DFT results

Task: estimate the DFT-r2SCAN result for an O atom (bonded to 3 Ga; 3.22 Å from the defect) at an O vacancy (charge +2; the missing O was bonded to 1 In and 2 Ga; nearest metals Ga at 2.4 Å, Ga at 2.6 Å, In at 2.6 Å, In at 3.0 Å and Ga at 3.1 Å) in amorphous indium-gallium oxide (1:5 In:Ga) (remark: not checked against measurements; a learned potential made the glass; includes a lasting rearrangement of the glass; without the cell's charged background, about 0.2 eV higher per unit of positive charge; with the core hole its sign may differ).
Answer: initial-state O 1s core-level binding energy shift relative to the O average in the defect-free film 0.31 eV and O 1s binding energy shift without final-state effects, relative to the same atom in the absence of the defect 0.27 eV

Q: What does DFT-r2SCAN give for an O atom (bonded to 2 Ga and 1 Zn; 3.67 Å from the defect) at interstitial H (charge +1; as a hydroxyl; nearest metals Zn at 2.5 Å, Ga at 2.5 Å, Zn at 2.5 Å, Zn at 2.6 Å and Ga at 2.8 Å) in amorphous gallium-zinc oxide (1:1 Ga:Zn) (remark: not checked against measurements; a learned potential made the glass; includes a lasting rearrangement of the glass; without the cell's charged background, about 0.2 eV higher per unit of positive charge; with the core hole its sign may differ)?
A: The initial-state O 1s core-level binding energy shift relative to the O average in the defect-free film is 0.09 eV and the O 1s binding energy shift without final-state effects, relative to the same atom in the absence of the defect is 0.01 eV.

Task: estimate the DFT-r2SCAN result for an O atom (bonded to 2 In, 1 Ga and 1 Zn; 2.52 Å from the defect) at interstitial H (charge -1; as H on metal; nearest metals Ga at 1.7 Å, In at 1.8 Å, Zn at 3.0 Å, In at 3.0 Å and Zn at 3.1 Å) in amorphous phase of In-Ga-Zn-O with 2:1:2 cation stoichiometry (remark: not checked against measurements; a learned potential made the glass; usually not the lowest form at this charge; includes a lasting rearrangement of the glass; without the cell's charged background, about 0.2 eV higher per unit of positive charge; with the core hole its sign may differ).
Answer: initial-state O 1s core-level binding energy shift relative to the O average in the defect-free film 0.08 eV and O 1s binding energy shift without final-state effects, relative to the same atom in the absence of the defect 0.24 eV

Task: estimate the DFT-r2SCAN result for an O atom (bonded to 3 In and 2 Zn; 3.33 Å from the defect) at an O vacancy holding two H (charge 0; as two H on metals; the missing O was bonded to 3 In; nearest metals In at 1.9 Å, In at 2.3 Å, In at 2.4 Å, Zn at 3.2 Å and Zn at 3.3 Å) in amorphous indium-zinc oxide (1:1 In:Zn) (remark: not checked against measurements; a learned potential made the glass; includes a lasting rearrangement of the glass; with the core hole its sign may differ).
Answer: initial-state O 1s core-level binding energy shift relative to the O average in the defect-free film -0.05 eV and O 1s binding energy shift without final-state effects, relative to the same atom in the absence of the defect 0.09 eV

Task: estimate the DFT-r2SCAN result for an O atom (bonded to 2 Ga; to 3 Ga without the defect; 2.42 Å from the defect) at an O vacancy (charge +2; the missing O was bonded to 3 Ga; nearest metals Ga at 1.9 Å, Ga at 2.8 Å, Ga at 2.9 Å, Ga at 3.1 Å and Ga at 3.6 Å) in amorphous Ga-Zn oxide (Ga:Zn = 5:1) (remark: not checked against measurements; a learned potential made the glass; includes a lasting rearrangement of the glass; without the cell's charged background, about 0.2 eV higher per unit of positive charge; with the core hole its sign may differ).
Answer: initial-state O 1s core-level binding energy shift relative to the O average in the defect-free film -1.04 eV and O 1s binding energy shift without final-state effects, relative to the same atom in the absence of the defect -1.28 eV

Task: estimate the DFT-r2SCAN result for an O atom (bonded to 1 In and 3 Zn; 3.00 Å from the defect) at an O vacancy (charge 0; the missing O was bonded to 4 Zn; nearest metals Zn at 1.4 Å, Zn at 1.6 Å, Zn at 1.7 Å, Zn at 2.3 Å and Zn at 3.1 Å) in amorphous indium-zinc oxide (1:2 In:Zn) (remark: not checked against measurements; a learned potential made the glass; with the core hole its sign may differ).
Answer: initial-state O 1s core-level binding energy shift relative to the O average in the defect-free film 0.30 eV and O 1s binding energy shift without final-state effects, relative to the same atom in the absence of the defect 0.02 eV

Task: estimate the DFT-r2SCAN result for an O atom (bonded to 2 In and 2 Zn; 3.12 Å from the defect) at an O vacancy with one H 2.0 Å away (charge -1; as H on metal; the missing O was bonded to 1 In, 1 Ga and 1 Zn; the metals nearest to the vacant site are Zn at 1.6 Å, Ga at 1.7 Å, In at 2.3 Å, Zn at 3.4 Å and In at 3.4 Å) in amorphous phase of In-Ga-Zn-O with 5:1:6 cation stoichiometry (remark: not checked against measurements; a learned potential made the glass; it may ionize in a larger cell; metals trap two of the electrons, and in HSE06 such forms are almost never as stable as charge +1; without the cell's charged background, about 0.2 eV higher per unit of positive charge; with the core hole its sign may differ).
Answer: initial-state O 1s core-level binding energy shift relative to the O average in the defect-free film -0.04 eV and O 1s binding energy shift without final-state effects, relative to the same atom in the absence of the defect -0.22 eV

Task: estimate the DFT-r2SCAN result for an O atom (bonded to 3 Ga; 1.93 Å from the defect) at interstitial H (charge +1; as a hydroxyl; nearest metals Zn at 2.3 Å, Ga at 2.4 Å, Ga at 2.9 Å, Zn at 3.0 Å and Ga at 3.1 Å) in amorphous gallium-zinc oxide (2:1 Ga:Zn) (remark: not checked against measurements; a learned potential made the glass; includes a lasting rearrangement of the glass; without the cell's charged background, about 0.2 eV higher per unit of positive charge; with the core hole its sign may differ).
Answer: initial-state O 1s core-level binding energy shift relative to the O average in the defect-free film 0.90 eV and O 1s binding energy shift without final-state effects, relative to the same atom in the absence of the defect 0.23 eV

Task: estimate the DFT-r2SCAN result for an O atom (bonded to 1 Ga and 3 Zn; 3.38 Å from the defect) at an O vacancy (charge 0; the missing O was bonded to 3 Ga; nearest metals Ga at 1.4 Å, Ga at 1.7 Å, Ga at 2.4 Å, Zn at 3.4 Å and Zn at 3.7 Å) in amorphous Ga-Zn oxide (Ga:Zn = 1:2) (remark: not checked against measurements; a learned potential made the glass; includes a lasting rearrangement of the glass; with the core hole its sign may differ).
Answer: initial-state O 1s core-level binding energy shift relative to the O average in the defect-free film 0.28 eV and O 1s binding energy shift without final-state effects, relative to the same atom in the absence of the defect 0.09 eV

Task: estimate the DFT-r2SCAN result for an O atom (bonded to 1 In and 3 Zn; 2.41 Å from the defect) at an O vacancy with one H 3.2 Å away (charge -1; as H on metal; the missing O was bonded to 4 Zn; the metals nearest to the vacant site are Zn at 1.5 Å, Zn at 1.6 Å, Zn at 2.0 Å, Zn at 2.7 Å and Zn at 3.2 Å) in amorphous In-Zn oxide (In:Zn = 1:3) (remark: not checked against measurements; a learned potential made the glass; it may ionize in a larger cell; metals trap two of the electrons, and in HSE06 such forms are almost never as stable as charge +1; without the cell's charged background, about 0.2 eV higher per unit of positive charge; with the core hole its sign may differ).
Answer: initial-state O 1s core-level binding energy shift relative to the O average in the defect-free film -0.07 eV and O 1s binding energy shift without final-state effects, relative to the same atom in the absence of the defect 0.06 eV

Q: What does DFT-r2SCAN give for an O atom (bonded to 2 In, 1 Ga and 1 Zn; 3.02 Å from the defect) at an O vacancy holding one H (charge -1; as H on metal; the missing O was bonded to 1 In, 1 Ga and 1 Zn; nearest metals Ga at 1.8 Å, Zn at 2.5 Å, In at 2.6 Å, Zn at 3.0 Å and In at 3.5 Å) in amorphous phase of In-Ga-Zn-O with 4:2:3 cation stoichiometry (remark: not checked against measurements; a learned potential made the glass; it may ionize in a larger cell; metals trap two of the electrons, and in HSE06 such forms are almost never as stable as charge +1; without the cell's charged background, about 0.2 eV higher per unit of positive charge; with the core hole its sign may differ)?
A: The initial-state O 1s core-level binding energy shift relative to the O average in the defect-free film is 0.35 eV and the O 1s binding energy shift without final-state effects, relative to the same atom in the absence of the defect is 0.15 eV.

Q: What does DFT-r2SCAN give for an O atom (neighbours Zn at 2.09 Å (which has 4 O), In at 2.10 Å (7 O), In at 2.13 Å (5 O), In at 2.14 Å (6 O); 3.76 Å from the defect) at interstitial H (charge -1; as H on metal; nearest metals Zn at 1.7 Å, Zn at 1.8 Å, Ga at 3.1 Å, Zn at 3.1 Å and Ga at 3.2 Å) in amorphous phase of In-Ga-Zn-O with 3:2:1 cation stoichiometry (remark: not checked against measurements; a learned potential made the glass; usually not the lowest form at this charge; without the cell's charged background, about 0.2 eV higher per unit of positive charge; with the core hole its sign may differ)?
A: The initial-state O 1s core-level binding energy shift relative to the O average in the defect-free film is -0.61 eV and the O 1s binding energy shift without final-state effects, relative to the same atom in the absence of the defect is -0.41 eV.

Task: estimate the DFT-r2SCAN result for an O atom (bonded to 1 In and 2 Ga; 3.98 Å from the defect) at interstitial H (charge +1; as a hydroxyl; nearest metals In at 2.6 Å, Ga at 2.6 Å, In at 2.7 Å, In at 2.8 Å and In at 3.5 Å) in amorphous indium-gallium oxide (2:1 In:Ga) (remark: not checked against measurements; a learned potential made the glass; without the cell's charged background, about 0.2 eV higher per unit of positive charge; with the core hole its sign may differ).
Answer: initial-state O 1s core-level binding energy shift relative to the O average in the defect-free film -0.14 eV and O 1s binding energy shift without final-state effects, relative to the same atom in the absence of the defect 0.14 eV

Task: estimate the DFT-r2SCAN result for an O atom (bonded to 3 Ga; 3.15 Å from the defect) (the higher in shift of 2 such) at an O vacancy holding two H (charge +2; as one H on metal and a hydroxyl; the missing O was bonded to 3 Ga; nearest metals Ga at 1.7 Å, Ga at 2.1 Å, Ga at 2.9 Å, Ga at 3.3 Å and Ga at 3.4 Å) in amorphous Ga2O3 (remark: not checked against measurements; a learned potential made the glass; without the cell's charged background, about 0.2 eV higher per unit of positive charge; with the core hole its sign may differ).
Answer: initial-state O 1s core-level binding energy shift relative to the O average in the defect-free film 0.24 eV and O 1s binding energy shift without final-state effects, relative to the same atom in the absence of the defect 0.23 eV

Q: What does DFT-r2SCAN give for an O atom (bonded to 3 In; 3.19 Å from the defect) at interstitial H (charge +1; as a hydroxyl; nearest metals In at 2.5 Å, In at 2.5 Å, Ga at 2.5 Å, Ga at 2.5 Å and In at 2.9 Å) in amorphous In-Ga-Zn oxide (In:Ga:Zn = 2:1:1) (remark: not checked against measurements; a learned potential made the glass; without the cell's charged background, about 0.2 eV higher per unit of positive charge; with the core hole its sign may differ)?
A: The initial-state O 1s core-level binding energy shift relative to the O average in the defect-free film is -0.38 eV and the O 1s binding energy shift without final-state effects, relative to the same atom in the absence of the defect is 0.06 eV.

Task: estimate the DFT-r2SCAN result for an O atom (bonded to 2 In and 1 Zn; 3.30 Å from the defect) at an O vacancy holding one H (charge -1; as H on metal; the missing O was bonded to 3 In and 1 Zn; nearest metals In at 1.8 Å, In at 2.3 Å, Zn at 2.7 Å, In at 3.7 Å and In at 3.8 Å) in amorphous indium-zinc oxide (2:1 In:Zn) (remark: not checked against measurements; a learned potential made the glass; it may ionize in a larger cell; metals trap two of the electrons, and in HSE06 such forms are almost never as stable as charge +1; without the cell's charged background, about 0.2 eV higher per unit of positive charge; with the core hole its sign may differ).
Answer: initial-state O 1s core-level binding energy shift relative to the O average in the defect-free film -0.17 eV and O 1s binding energy shift without final-state effects, relative to the same atom in the absence of the defect -0.19 eV

Q: What does DFT-r2SCAN give for an O atom (bonded to 3 In; 2.57 Å from the defect) at an O vacancy holding one H (charge -1; as H on metal; the missing O was bonded to 4 In; nearest metals In at 2.0 Å, In at 2.2 Å, In at 2.3 Å, In at 2.4 Å and Zn at 3.3 Å) in amorphous In-Zn oxide (In:Zn = 5:1) (remark: not checked against measurements; a learned potential made the glass; it may ionize in a larger cell; metals trap two of the electrons, and in HSE06 such forms are almost never as stable as charge +1; without the cell's charged background, about 0.2 eV higher per unit of positive charge; with the core hole its sign may differ)?
A: The initial-state O 1s core-level binding energy shift relative to the O average in the defect-free film is -0.06 eV and the O 1s binding energy shift without final-state effects, relative to the same atom in the absence of the defect is 0.10 eV.

Q: What does DFT-r2SCAN give for an O atom (bonded to 2 In and 2 Ga; 3.93 Å from the defect) at an O vacancy (charge +2; the missing O was bonded to 1 In and 2 Ga; nearest metals Ga at 2.1 Å, Ga at 2.4 Å, Ga at 2.8 Å, In at 3.2 Å and Ga at 3.4 Å) in amorphous In-Ga oxide (In:Ga = 1:2) (remark: not checked against measurements; a learned potential made the glass; includes a lasting rearrangement of the glass; without the cell's charged background, about 0.2 eV higher per unit of positive charge; with the core hole its sign may differ)?
A: The initial-state O 1s core-level binding energy shift relative to the O average in the defect-free film is 0.21 eV and the O 1s binding energy shift without final-state effects, relative to the same atom in the absence of the defect is 0.27 eV.

Task: estimate the DFT-r2SCAN result for an O atom (bonded to 1 In and 2 Ga; to 1 In and 3 Ga without the defect; 3.19 Å from the defect) at an O vacancy (charge 0; the missing O was bonded to 1 In, 1 Ga and 1 Zn; nearest metals Ga at 1.5 Å, In at 1.6 Å, Zn at 2.2 Å, Ga at 3.3 Å and Ga at 3.6 Å) in amorphous phase of In-Ga-Zn-O with 1:4:1 cation stoichiometry (remark: not checked against measurements; a learned potential made the glass; with the core hole its sign may differ).
Answer: initial-state O 1s core-level binding energy shift relative to the O average in the defect-free film 0.19 eV and O 1s binding energy shift without final-state effects, relative to the same atom in the absence of the defect -0.01 eV

Task: estimate the DFT-r2SCAN result for an O atom (bonded to 1 Ga and 3 Zn; 2.89 Å from the defect) at interstitial H (charge -1; as a hydroxyl; nearest metals Zn at 2.5 Å, Zn at 2.7 Å, Zn at 2.8 Å, Zn at 2.8 Å and Ga at 3.0 Å) in amorphous phase of In-Ga-Zn-O with 1:1:4 cation stoichiometry (remark: not checked against measurements; a learned potential made the glass; metals trap two of the electrons, and in HSE06 such forms are almost never as stable as charge +1; without the cell's charged background, about 0.2 eV higher per unit of positive charge; with the core hole its sign may differ).
Answer: initial-state O 1s core-level binding energy shift relative to the O average in the defect-free film 0.13 eV and O 1s binding energy shift without final-state effects, relative to the same atom in the absence of the defect -0.01 eV

Task: estimate the DFT-r2SCAN result for interstitial H (charge +1) in amorphous In$_2$O$_3$ (remark: not checked against measurements; a learned potential made the glass; without the cell's charged background, about 0.2 eV higher per unit of positive charge; with the core hole its sign may differ; some sites aren't minima in HSE06; some sites include a lasting rearrangement of the glass).
Answer: mean of 29 per-site averages of the initial-state O 1s XPS binding energy shift for non-hydroxyl oxygen within 4 Å of the defect, with respect to the same atoms in its absence 0.09 eV, lowest of 29 per-site averages of the initial-state O 1s XPS binding energy shift for non-hydroxyl oxygen within 4 Å of the defect, with respect to the same atoms in its absence -0.07 eV and ΔBE(O 1s) (initial state, with defect minus without for the same atoms, mean over non-OH O at r ≤ 4 Å from the defect, max over 29 sites) 0.17 eV

Task: estimate the DFT-r2SCAN result for an O atom (bonded to 1 Ga and 2 Zn; 3.11 Å from the defect) at an O vacancy holding one H (charge -1; as H on metal; the missing O was bonded to 2 In, 1 Ga and 1 Zn; nearest metals In at 1.8 Å, In at 2.2 Å, Ga at 2.4 Å, Zn at 2.8 Å and Zn at 3.4 Å) in amorphous phase of In-Ga-Zn-O with 2:1:3 cation stoichiometry (remark: not checked against measurements; a learned potential made the glass; it may ionize in a larger cell; metals trap two of the electrons, and in HSE06 such forms are almost never as stable as charge +1; includes a lasting rearrangement of the glass; without the cell's charged background, about 0.2 eV higher per unit of positive charge; with the core hole its sign may differ).
Answer: initial-state O 1s core-level binding energy shift relative to the O average in the defect-free film 0.11 eV and O 1s binding energy shift without final-state effects, relative to the same atom in the absence of the defect -0.06 eV

Task: estimate the DFT-r2SCAN result for an O atom (bonded to 2 In and 2 Zn; 2.99 Å from the defect) at an O vacancy holding one H (charge +1; as H on metal; the missing O was bonded to 2 Ga and 1 Zn; nearest metals Ga at 1.7 Å, Zn at 2.2 Å, Ga at 2.9 Å, Ga at 3.0 Å and Zn at 3.3 Å) in amorphous phase of In-Ga-Zn-O with 1:2:1 cation stoichiometry (remark: not checked against measurements; a learned potential made the glass; includes a lasting rearrangement of the glass; without the cell's charged background, about 0.2 eV higher per unit of positive charge; with the core hole its sign may differ).
Answer: initial-state O 1s core-level binding energy shift relative to the O average in the defect-free film -0.02 eV and O 1s binding energy shift without final-state effects, relative to the same atom in the absence of the defect 0.18 eV

Q: What does DFT-r2SCAN give for an O atom (bonded to 2 In and 1 Ga; 2.82 Å from the defect) at interstitial H (charge -1; as a hydroxyl; nearest metals Ga at 2.3 Å, In at 2.8 Å, In at 2.8 Å, In at 2.9 Å and Ga at 2.9 Å) in amorphous phase of In-Ga-Zn-O with 2:3:1 cation stoichiometry (remark: not checked against measurements; a learned potential made the glass; metals trap two of the electrons, and in HSE06 such forms are almost never as stable as charge +1; includes a lasting rearrangement of the glass; without the cell's charged background, about 0.2 eV higher per unit of positive charge; with the core hole its sign may differ)?
A: The initial-state O 1s core-level binding energy shift relative to the O average in the defect-free film is -0.26 eV and the O 1s binding energy shift without final-state effects, relative to the same atom in the absence of the defect is -0.19 eV.

Q: What does DFT-r2SCAN give for an O atom (bonded to 4 In; 2.99 Å from the defect) at interstitial H (charge -1; as H on metal; nearest metals In at 1.8 Å, In at 2.1 Å, Zn at 3.0 Å, In at 3.1 Å and In at 3.4 Å) in amorphous phase of In-Ga-Zn-O with 4:1:1 cation stoichiometry (remark: not checked against measurements; a learned potential made the glass; usually not the lowest form at this charge; without the cell's charged background, about 0.2 eV higher per unit of positive charge; with the core hole its sign may differ)?
A: The initial-state O 1s core-level binding energy shift relative to the O average in the defect-free film is -0.04 eV and the O 1s binding energy shift without final-state effects, relative to the same atom in the absence of the defect is -0.09 eV.

Task: estimate the DFT-r2SCAN result for an O atom (bonded to 1 In and 3 Zn; 3.48 Å from the defect) at interstitial H (charge +1; as a hydroxyl; nearest metals Zn at 2.6 Å, In at 2.6 Å, Ga at 2.6 Å, In at 2.7 Å and Zn at 2.8 Å) in amorphous InGaZnO4 (remark: not checked against measurements; a learned potential made the glass; includes a lasting rearrangement of the glass; without the cell's charged background, about 0.2 eV higher per unit of positive charge; with the core hole its sign may differ).
Answer: initial-state O 1s core-level binding energy shift relative to the O average in the defect-free film 0.33 eV and O 1s binding energy shift without final-state effects, relative to the same atom in the absence of the defect 0.23 eV

Q: What does DFT-r2SCAN give for an O atom (bonded to 1 Ga and 3 Zn; 3.25 Å from the defect) at interstitial H (charge -1; as H on metal; nearest metals Zn at 1.7 Å, Zn at 1.7 Å, Zn at 3.1 Å, Zn at 3.1 Å and Zn at 3.3 Å) in amorphous phase of In-Ga-Zn-O with 1:3:6 cation stoichiometry (remark: not checked against measurements; a learned potential made the glass; usually not the lowest form at this charge; without the cell's charged background, about 0.2 eV higher per unit of positive charge; with the core hole its sign may differ)?
A: The initial-state O 1s core-level binding energy shift relative to the O average in the defect-free film is -0.57 eV and the O 1s binding energy shift without final-state effects, relative to the same atom in the absence of the defect is -0.07 eV.

Q: What does DFT-r2SCAN give for an O atom (neighbours Ga at 2.04 Å (which has 5 O), In at 2.14 Å (5 O), Zn at 2.18 Å (4 O), In at 2.29 Å (6 O); 2.96 Å from the defect) at an O vacancy (charge +2; the missing O was bonded to 4 In; nearest metals In at 2.2 Å, In at 2.6 Å, In at 2.7 Å, In at 3.1 Å and In at 3.6 Å) in amorphous phase of In-Ga-Zn-O with 3:1:1 cation stoichiometry (remark: not checked against measurements; a learned potential made the glass; without the cell's charged background, about 0.2 eV higher per unit of positive charge; with the core hole its sign may differ)?
A: The initial-state O 1s core-level binding energy shift relative to the O average in the defect-free film is 0.66 eV and the O 1s binding energy shift without final-state effects, relative to the same atom in the absence of the defect is 0.92 eV.

Task: estimate the DFT-r2SCAN result for an O atom (bonded to 2 In and 1 Ga; 3.36 Å from the defect) at interstitial H (charge -1; as a hydroxyl; nearest metals Ga at 2.4 Å, In at 2.4 Å, In at 2.5 Å, In at 2.7 Å and In at 3.5 Å) in amorphous indium-gallium oxide (3:1 In:Ga) (remark: not checked against measurements; a learned potential made the glass; metals trap two of the electrons, and in HSE06 such forms are almost never as stable as charge +1; includes a lasting rearrangement of the glass; without the cell's charged background, about 0.2 eV higher per unit of positive charge; with the core hole its sign may differ).
Answer: initial-state O 1s core-level binding energy shift relative to the O average in the defect-free film -0.23 eV and O 1s binding energy shift without final-state effects, relative to the same atom in the absence of the defect -0.28 eV

Task: estimate the DFT-r2SCAN result for an O atom (bonded to 1 In and 3 Zn; 3.45 Å from the defect) at an O vacancy (charge 0; the missing O was bonded to 1 In and 3 Zn; nearest metals Zn at 1.6 Å, Zn at 2.1 Å, Zn at 2.3 Å, In at 2.6 Å and Zn at 3.3 Å) in amorphous indium-zinc oxide (1:5 In:Zn) (remark: not checked against measurements; a learned potential made the glass; with the core hole its sign may differ).
Answer: initial-state O 1s core-level binding energy shift relative to the O average in the defect-free film 0.58 eV and O 1s binding energy shift without final-state effects, relative to the same atom in the absence of the defect 0.07 eV